DFT results

formula  space group  functional  CIE L*  a* value  b* value  CIELAB chroma C*
trigonal Bi2In2Se5  P-3m1, no. 164  r²SCAN+rVV10  75  1  0.00  1